Simulation summary

transition-state theory on r2SCAN+rVV10 gives the reaction [C4H9S]* + Al(iBu)3 → iBu* + [C4H9S]Al(iBu)2 (Al(iBu)3 = triisobutylaluminium) at a full inhibitor layer of butanethiol (bound by BuSH → C4H9S* + ½ H2; 5.7 per nm²) on bare Ru(0001) slab (1.57 nm² slab cell, gas phase at 10 Pa) (remark: not checked against measurements; a surface atom is drawn up, over an unknown barrier; an inhibitor lifts off the surface, over an unknown barrier; from a constrained structure, not a true saddle; with estimated vibrations) a log10 of the prefactor of the reaction from the adsorbed state in s⁻¹ at 250 °C of 13.0 and a log10[k(250 °C)/s⁻¹] for the adsorbed precursor state reacting of -37.0.
r2SCAN+rVV10 predicts that HfCl4 adsorbed on a full inhibitor layer of pyridine (bound by pyridine → C5H4N* + ½ H2; 4.7 per nm²) on bare W(110) slab (surface cell area 1.48 nm²) (remark: not checked against measurements; the inhibitors move aside, over an unknown barrier) has an adsorption energy for molecular (undissociated) adsorption, negative if favorable of -1.07 eV.
transition-state theory on HSE06-D3(BJ)//r2SCAN+rVV10 predicts that the reaction [C6H5N]H* + HfCl4 → [C6H5N]HfCl3* + HCl at a full inhibitor layer of aniline (bound by aniline + NH2* → C6H6N* + NH3; 3.8 per nm²), less one molecule per cell, on (001)-oriented monoclinic HfO2 with an aminated surface of 3.8 NH2 bridges and 3.8 OH bridges per nm² (1.06 nm² slab cell, gas phase at 10 Pa) (remark: not checked against measurements; from a constrained structure, not a true saddle; the slab has a lower form; the true top may be higher; with estimated vibrations) has a log10[k(250 °C)/s⁻¹] for the adsorbed precursor state reacting of -1.3.
transition-state theory on r2SCAN+rVV10 gives MoCl5 adsorbed on a full inhibitor layer of (dimethylamino)trimethylsilane (bound by SiMe3(NMe2) + H* → SiC3H9* + C2H7N; 2.5 per nm²), less one molecule per cell, on (101) face of α-cristobalite (SiO2) bearing 4.9 single silanol groups per square nanometer (surface cell area 1.63 nm²) (remark: not checked against measurements; with estimated vibrations) an Arrhenius activation energy for molecular desorption (400 °C) of 0.63 eV, a log₁₀ of the Arrhenius prefactor for desorption of the intact molecule, in s⁻¹, at 400 °C of 16.5, a log10 of the molecular desorption rate constant in s⁻¹ at 250 °C of 10.5, a log10 of the molecular desorption rate constant in s⁻¹ at 400 °C of 11.9 and a log10 of the molecular desorption rate constant in s⁻¹ at 550 °C of 12.7.
rev-vdW-DF2//r2SCAN+rVV10 predicts that the reaction [C4H9S]* + HfCp(OMe)3 → OMe* + [C4H9S]Hf(C5H5)(OMe)2 (HfCp(OMe)3 = (cyclopentadienyl)trimethoxohafnium) at a full inhibitor layer of butanethiol (bound by BuSH → C4H9S* + ½ H2; 6.1 per nm²), less one molecule per cell, on bare Cu(111) slab (surface cell area 1.48 nm²) (remark: not checked against measurements) has an E(separated products) − E(separated reactants) of 1.67 eV.
transition-state theory on optB88-vdW//r2SCAN+rVV10 predicts that the reaction Ru(EtCp)2 → C14H17Ru* + H* (by C-H scission, on the surface's metal atoms; Ru(EtCp)2 = bis(ethylcyclopentadienyl)ruthenium) at a full inhibitor layer of octylphosphonic acid (bound by OctPO3H2 → PC8H18O3* + ½ H2; 5.0 per nm²) on TiN (100), bare (1.78 nm² slab cell, gas phase at 10 Pa) (remark: not checked against measurements; from a constrained structure, not a true saddle; its electronic state is in doubt; the final products' energy is unknown; with estimated vibrations) has a common logarithm of the net per-site reaction rate in s⁻¹ at 150 °C, competition from other reactions ignored of -32.4, a common logarithm of the net per-site reaction rate in s⁻¹ at 250 °C, competition from other reactions ignored of -26.4 and a common logarithm of the net per-site reaction rate in s⁻¹ at 350 °C, competition from other reactions ignored of -22.3.
transition-state theory on optB88-vdW//r2SCAN+rVV10 predicts that the reaction O-H* + Ru(EtCp)2 → O-Ru(EtCp)* + EtCpH (Ru(EtCp)2 = bis(ethylcyclopentadienyl)ruthenium) at a full inhibitor layer of butylphosphonic acid (bound by BuPO3H2 → PC4H10O3* + H*; 2.8 per nm²) on w-CoO(0001) with a bridging OH density of 5.7 × 10¹⁴ cm⁻² (Co native oxide model) (1.40 nm² slab cell, gas phase at 10 Pa) (remark: not checked against measurements; an unconfirmed saddle; this method nearly closes the oxide's gap; with estimated vibrations) has a log10[k(250 °C)/s⁻¹] for the adsorbed precursor state reacting of -25.0.
transition-state theory on HSE06-D3(BJ)//r2SCAN+rVV10 gives (1-ethyl-1,4-cyclohexadiene)(ethylbenzene)ruthenium adsorbed on bare amorphous Al2O3 substrate (surface cell area 1.11 nm²) (remark: not checked against measurements; crowded by its periodic images; includes a rearrangement of the surface; one patch of a glass that a learned potential made) an Arrhenius activation energy for molecular desorption (250 °C) of 1.82 eV, a log10 of the molecular desorption rate constant in s⁻¹ at 150 °C of -2.8, a log10 of the molecular desorption rate constant in s⁻¹ at 250 °C of 1.4, a log10 of the molecular desorption rate constant in s⁻¹ at 350 °C of 4.2 and a log10 of the molecular desorption rate constant in s⁻¹ at 450 °C of 6.2.
transition-state theory on optB88-vdW//r2SCAN+rVV10 gives the reaction MoCl5 → MoCl4* + Cl* at a full inhibitor layer of butanethiol (bound by BuSH → C4H9S* + ½ H2; 5.0 per nm²) on Mo(110) with a (2×1) overlayer of 0.5 ML O in threefold hollow sites (1.82 nm² slab cell, gas phase at 10 Pa) (remark: not checked against measurements; each molecule is taken to wait as the bound ion; from a constrained structure, not a true saddle; the adsorbed precursor is ionized, so this holds only at about one per cell; with estimated vibrations) a log10[k(400 °C)/s⁻¹] for the adsorbed precursor state reacting of -10.2.
r2SCAN+rVV10 predicts that the reaction Si-H* + Hf(NEtMe)4 → Si-Hf(NEtMe)3* + HNEtMe (Hf(NEtMe)4 = tetrakis(ethylmethylamido)hafnium) on Si0.5Ge0.5(100)-(2×1) slab with one H adsorbed on each atom of the surface dimers (surface cell area 1.22 nm²) (remark: this method missed its lab check on barriers; crowded by its periodic images; one random arrangement of the alloy) has an Ea from the adsorbed state of 0.58 eV.
transition-state theory on ωB97M-V//r2SCAN+rVV10 predicts that H2 adsorbed on hydroxylated monoclinic ZrO2(-111), with 4.5 bridging OH per nm², carrying the product of O-H* + Mo(MeCp)(CO)2(NO) → O-Mo(CO)2(NO)* + MeCpH (1.33 nm² cell) (remark: not checked against measurements; the reference surface relaxed to a lower form) has a log10 of the molecular desorption rate constant in s⁻¹ at 150 °C of 12.1, a log10 of the molecular desorption rate constant in s⁻¹ at 250 °C of 12.1, a log10 of the molecular desorption rate constant in s⁻¹ at 350 °C of 12.1 and a log10 of the molecular desorption rate constant in s⁻¹ at 450 °C of 12.0.
transition-state theory on HSE06-D3(BJ)//r2SCAN+rVV10 gives the reaction Ru(tmm)(CO)3 → Ru(tmm)(CO)2* + CO (Ru(tmm)(CO)3 = tricarbonyl(trimethylenemethane)ruthenium) at a full inhibitor layer of butanethiol (bound by BuSH + NH2* → C4H9S* + NH3; 3.4 per nm²), less one molecule per cell, on Si(100)-(2×1), with one NH2 and one H on each dimer, and every NH2 on the same side of the row (1.18 nm² cell, gas at 10 Pa) (remark: not checked against measurements; an unconfirmed saddle; with estimated vibrations) a log10[k(250 °C)/s⁻¹] for the adsorbed precursor state reacting of -4.6.
optB88-vdW//r2SCAN+rVV10 predicts that the reaction Ta(NMe2)5 → Ta(NMe2)4* + NMe2* (Ta(NMe2)5 = pentakis(dimethylamido)tantalum) at a full inhibitor layer of acetic acid (bound by AcOH → C2H3O2* + ½ H2; 5.2 per nm²), less one molecule per cell, on bare cubic TaN(100), distorted (1.54 nm² cell) (remark: not checked against measurements; from a constrained structure, not a true saddle; its electronic state is in doubt; the ideal slab's distortion is peculiar to this cell) has a saddle-point energy relative to the isolated reactants of 0.51 eV, an Ea from the adsorbed state of 1.87 eV and a ΔETS = ETS(with inhibitor) − ETS(without inhibitor), best site on each surface of 2.85 eV.
rev-vdW-DF2//r2SCAN+rVV10 predicts that bis(ethylcyclopentadienyl)ruthenium adsorbed on a full inhibitor layer of bis(dimethylamino)dimethylsilane (bound by SiMe2(NMe2)2 + H* → SiC4H12N* + C2H7N; 1.9 per nm²) on OH-terminated disordered RuO2 layer on Ru(0001) at 3.8 OH/nm², modelling native ruthenium oxide (surface cell area 1.57 nm²) (remark: not checked against measurements; its electronic state is in doubt; one patch of a glass that a learned potential made) has an adsorption energy for molecular (undissociated) adsorption, negative if favorable of -0.68 eV.
transition-state theory on rev-vdW-DF2//r2SCAN+rVV10 gives the reaction O-H* + Ru(PhEt)(Et-chd) → O-Ru(Et-chd)(PhEt·H)* (Ru(PhEt)(Et-chd) = (1-ethyl-1,4-cyclohexadiene)(ethylbenzene)ruthenium) on amorphous WO3 with an OH density of 4.1 nm⁻², as a model of native W oxide (1.46 nm² slab cell, gas phase at 10 Pa) (remark: this method missed its lab check on sticking probabilities; a lower path may exist; an electron probably moves on adsorption; crowded by its periodic images; one patch of a glass that a learned potential made; the adsorbed molecule is an ion; with estimated vibrations) a log10[k(250 °C)/s⁻¹] for the adsorbed precursor state reacting of 5.8.
transition-state theory on rev-vdW-DF2//r2SCAN+rVV10 gives (1-ethyl-1,4-cyclohexadiene)(ethylbenzene)ruthenium adsorbed on 4H-SiC(0001) surface with each outermost Si atom capped by a single H (0.98 nm² slab cell, gas phase at 10 Pa) (remark: not checked against measurements; crowded by its periodic images; on the hexagonally stacked one of this polytype's two terraces) a log10 of the equilibrium fractional coverage by the intact molecule at 250 °C, ignoring reactions of -7.8.
rev-vdW-DF2//r2SCAN+rVV10 gives the reaction HfCp(NMe2)3 → C11H22HfN3* + H* (by C-H scission; HfCp(NMe2)3 = (cyclopentadienyl)tris(dimethylamido)hafnium) on NiAl (110), bare (surface cell area 0.92 nm²) (remark: not checked against measurements) an adsorbed-product state energy with respect to the isolated reactants (with annealing of the surface) of -0.82 eV.
transition-state theory on ωB97M-V//r2SCAN+rVV10 gives the reaction Ru(chd)(CO)2* + H2 → RuH(CO)2(chd·H)* (and then RuC8H10O2 leaves to the gas) on β-Si3N4(0001) with 6.0 OH and 6.0 NH per nm², carrying the product of Ru(chd)(CO)3 → Ru(chd)(CO)2* + CO (1.50 nm² slab cell, gas phase at 10 Pa) (remark: not checked against measurements; a higher saddle may lie on the way; a lower path may exist; an unconfirmed saddle; the adsorbed and transition states count from slightly different forms of the surface; the reference surface relaxed to a lower form; the saddle may be that of another motion; the slab has a lower form; with estimated vibrations) a log10[k(250 °C)/s⁻¹] for the adsorbed precursor state reacting of 1.8.
ωB97M-V//r2SCAN+rVV10 gives the reaction MoO2Br* + H2 → MoHOBr(OH)* on amorphous TiO2 with 4.1 OH per square nanometre, following O-H* + MoO2Br2 → O-MoO2Br* + HBr (surface cell area 1.46 nm²) (remark: not checked against measurements; one patch of a glass that a learned potential made; the precursor's own reaction is doubtful) an Ea from the adsorbed state of 1.75 eV, a saddle-point energy relative to the isolated reactants of 1.65 eV and an adsorbed-product state energy with respect to the isolated reactants of -0.26 eV.
optB88-vdW//r2SCAN+rVV10 gives the reaction Mo(NMe2)3* + H2 → MoH(NMe2)2* + HNMe2 on amorphous MoO3 with 4.1 OH per nm² (a model of molybdenum's native oxide), carrying the product of O-H* + Mo(NMe2)4 → O-Mo(NMe2)3* + HNMe2 (surface cell area 1.46 nm²) (remark: not checked against measurements; a spin crossing wasn't calculated; its electronic state is in doubt; one patch of a glass that a learned potential made; the precursor's own reaction is doubtful) a saddle-point energy relative to the isolated reactants of 0.89 eV.
optB88-vdW//r2SCAN+rVV10 predicts that the reaction HfCl4 → HfCl3* + Cl* at a full inhibitor layer of trimethoxy(propyl)silane (bound by Si(nPr)(OMe)3 → SiC6H15O3* + ½ H2; 1.4 per nm²), less one molecule per cell, on bare Co(0001) slab (surface cell area 1.47 nm²) (remark: not checked against measurements) has an adsorbed-product state energy with respect to the isolated reactants of -2.07 eV.